Q: What does PBE+U give for KMnTa2O7 in #26?
A: The formation energy per atom is -2.82 eV/atom.